AuVO2 (gold vanadium oxide) (#166); PET-OMat-S (machine-learned potential); elastic constant C11 -0.39 GPa; elastic constant C12 288.4 GPa; elastic constant C13 0.95 GPa; elastic constant C33 23.69 GPa; elastic constant C44 2.45 GPa
RbK2Mn2F7 (rubidium potassium manganese fluoride) (#139); r²SCAN (remark: not the ground state); volume 15.9 Å³/atom
intermetallic AgAuCu3Al5 (#8); PBE; lattice constant a 12.39 Å; lattice constant b 4.185 Å; lattice constant c 7.358 Å; density 6.702 g/cm³; mean distance to the nearest neighbour 2.514 Å; β of the conventional cell 125.0 °
Ca1 Mg1 O1 S1 (#11), Pm site ordering, fraction of unlike pairs = 50%; PBEsol; volume 15.3 Å³/atom